{"compound": "melt-quenched amorphous InGaZnO4 (quench rate 3 K/ps)", "system": "Zn atom (bonded to 4 O; 3.43 Å from the defect) at an O vacancy holding two H (charge +2; as one H on metal and a hydroxyl; the missing O was bonded to 2 In and 1 Zn; nearest metals In at 2.1 Å, Zn at 2.1 Å, In at 2.2 Å, Ga at 2.9 Å and Zn at 3.4 Å)", "method": "r2SCAN", "remark": "not checked against measurements; a learned potential made the glass; without the cell's charged background, about 0.2 eV higher per unit of positive charge; with the core hole its sign may differ", "initial-state Zn 1s core-level binding energy shift relative to the Zn average in the defect-free film [eV]": -0.17, "Zn 1s binding energy shift in the initial-state approximation, relative to the same atom without the defect [eV]": -0.23}